polar orthorhombic (Pca21) HfO2 with Y on 12.5% of the cation sites and compensating vacancies on 3.12% of the O sites, with the dopants filling adjacent cation planes in turn, normal to the polar phase's c axis, stress-free, Hf28Y4O62 cell, single domain, axis 1 the long one and 3 along the polarization as counted from fluorite; LDA (remark: not checked against measurements; a more distorted form of the stress-free polar phase is lower); second-order elastic constant C11: 391 GPa; second-order elastic constant C22: 396 GPa; second-order elastic constant C33: 389 GPa; second-order elastic constant C23: 140 GPa; second-order elastic constant C13: 129 GPa; second-order elastic constant C12: 163 GPa
wurtzite AlN with Sc on 33.3% of the cation sites, with the dopants filling whole columns along c, stress-free, Al32Sc16N48 cell, single domain; r2SCAN+rVV10; second-order elastic constant C11: 315 GPa; second-order elastic constant C12: 151 GPa; second-order elastic constant C13: 132 GPa; second-order elastic constant C33: 227 GPa; second-order elastic constant C44: 103 GPa
wurtzite ZnO with 25% Cd on the cation sublattice, σ = 0, monodomain, single SQS configuration, Zn₃₆Cd₁₂O₄₈; HSE06 (remark: not checked against measurements); second-order elastic constant C11: 189 GPa; second-order elastic constant C12: 113 GPa; second-order elastic constant C13: 100 GPa; second-order elastic constant C33: 186 GPa; second-order elastic constant C44: 36 GPa
wurtzite Al0.75Sc0.25N with C on 2.08% of the anion sites and O on 2.08% of the anion sites, stress-free, one quasi-random Al36Sc12CN46O cell, single domain; HSE06 (remark: not checked against measurements); second-order elastic constant C11: 334 GPa; second-order elastic constant C12: 152 GPa; second-order elastic constant C13: 128 GPa; second-order elastic constant C33: 239 GPa; second-order elastic constant C44: 110 GPa
wurtzite GaN with Lu on 16.7% of the cation sites, (0001) film at -1% biaxial strain, one quasi-random Ga40Lu8N48 cell, single domain; r2SCAN (remark: not checked against measurements); second-order elastic constant C11: 312 GPa; second-order elastic constant C12: 142 GPa; second-order elastic constant C13: 116 GPa; second-order elastic constant C33: 313 GPa; second-order elastic constant C44: 78 GPa
wurtzite AlN with Zn on 8.33% of the cation sites and Si on 8.33% of the cation sites, (0001) film at -3% biaxial strain, one quasi-random Al40Zn4Si4N48 cell, single domain; r2SCAN (remark: not checked against measurements); second-order elastic constant C11: 453 GPa; second-order elastic constant C12: 182 GPa; second-order elastic constant C13: 112 GPa; second-order elastic constant C33: 462 GPa; second-order elastic constant C44: 105 GPa
Mg and Hf co-doped wurtzite GaN (8.33% and 8.33% of cation sites, respectively), (0001) monodomain film, in-plane biaxial strain +2%, a single quasi-random Ga₄₀Mg₄Hf₄N₄₈ configuration; LDA (remark: not checked against measurements); second-order elastic constant C11: 296 GPa; second-order elastic constant C12: 113 GPa; second-order elastic constant C13: 101 GPa; second-order elastic constant C33: 288 GPa; second-order elastic constant C44: 90 GPa
polar orthorhombic (Pca21) ZrO2 with Al on 3.12% of the cation sites, Ga on 3.12% of the cation sites and compensating vacancies on 1.56% of the O sites, stress-free, one quasi-random Zr30AlGaO63 cell, single domain, axis 1 the long one and 3 along the polarization as counted from fluorite; r2SCAN+rVV10 (remark: not checked against measurements); second-order elastic constant C11: 317 GPa; second-order elastic constant C22: 376 GPa; second-order elastic constant C33: 386 GPa; second-order elastic constant C23: 128 GPa; second-order elastic constant C13: 98 GPa; second-order elastic constant C12: 125 GPa
Ga and Y co-doped wurtzite AlN (12.5% and 12.5% of cation sites, respectively), σ = 0, monodomain, single SQS configuration, Al₃₆Ga₆Y₆N₄₈; PBEsol (remark: not checked against measurements); second-order elastic constant C11: 307 GPa; second-order elastic constant C12: 133 GPa; second-order elastic constant C13: 117 GPa; second-order elastic constant C33: 283 GPa; second-order elastic constant C44: 88 GPa
wurtzite AlN with 33.3% La on the cation sublattice, σ = 0, monodomain, single SQS configuration, Al₃₂La₁₆N₄₈; PBEsol (remark: not checked against measurements); second-order elastic constant C11: 188 GPa; second-order elastic constant C12: 107 GPa; second-order elastic constant C13: 100 GPa; second-order elastic constant C33: 225 GPa; second-order elastic constant C44: 40 GPa
orthorhombic Pca2_1 Hf₀.₅Zr₀.₅O₂ with Gd and Ga on 3.12% and 3.12% of the cation sites and compensating V_O on 1.56% of the O sites, σ = 0, Hf₁₅Zr₁₅GdGaO₆₃ SQS (one configuration), monodomain, direction 1 = longest axis, direction 3 = +P defined from the fluorite structure; r2SCAN (remark: not checked against measurements); second-order elastic constant C11: 334 GPa; second-order elastic constant C22: 393 GPa; second-order elastic constant C33: 390 GPa; second-order elastic constant C23: 131 GPa; second-order elastic constant C13: 103 GPa; second-order elastic constant C12: 137 GPa
wurtzite AlN with Mg on 4.17% of the cation sites and O on 4.17% of the anion sites, stress-free, one quasi-random Al46Mg2N46O2 cell, single domain; PBEsol (remark: not checked against measurements); second-order elastic constant C11: 365 GPa; second-order elastic constant C12: 134 GPa; second-order elastic constant C13: 107 GPa; second-order elastic constant C33: 335 GPa; second-order elastic constant C44: 107 GPa
w-Al₀.₇₅Sc₀.₂₅N:(Zn,O) with Zn substituting 8.33% of cations and O substituting 8.33% of anions, σ = 0, monodomain, single SQS configuration, Al₃₂Sc₁₂Zn₄N₄₄O₄; r2SCAN (remark: not checked against measurements); second-order elastic constant C11: 312 GPa; second-order elastic constant C12: 142 GPa; second-order elastic constant C13: 124 GPa; second-order elastic constant C33: 235 GPa; second-order elastic constant C44: 98 GPa
polar orthorhombic Hf₀.₅Zr₀.₅O₂ (space group Pca2_1) with 3.12% of the cations replaced by Sc and 3.12% by P, σ = 0, Hf₁₅Zr₁₅ScPO₆₄ SQS (one configuration), monodomain, direction 1 = longest axis, direction 3 = +P defined from the fluorite structure; r2SCAN (remark: not checked against measurements); second-order elastic constant C11: 326 GPa; second-order elastic constant C22: 368 GPa; second-order elastic constant C33: 367 GPa; second-order elastic constant C23: 130 GPa; second-order elastic constant C13: 102 GPa; second-order elastic constant C12: 126 GPa
Sr-doped polar orthorhombic HfO₂ (Pca2₁) with Sr on 3.12% of cation sites and charge-compensating vacancies on 1.56% of O sites, (001) film, +3% biaxial strain, Hf₃₁SrO₆₃ SQS cell, single domain, axis 1 = long axis, axis 3 ∥ P (fluorite reference); PBEsol (remark: not checked against measurements); second-order elastic constant C11: 82 GPa; second-order elastic constant C22: 306 GPa; second-order elastic constant C33: 303 GPa; second-order elastic constant C23: 79 GPa; second-order elastic constant C13: 11 GPa; second-order elastic constant C12: -4 GPa
Zn and Zr co-doped wurtzite AlN (16.7% and 16.7% of cation sites, respectively), (0001) monodomain film, in-plane biaxial strain -1%, a single quasi-random Al₃₂Zn₈Zr₈N₄₈ configuration; PBEsol (remark: not checked against measurements); second-order elastic constant C11: 304 GPa; second-order elastic constant C12: 147 GPa; second-order elastic constant C13: 124 GPa; second-order elastic constant C33: 266 GPa; second-order elastic constant C44: 80 GPa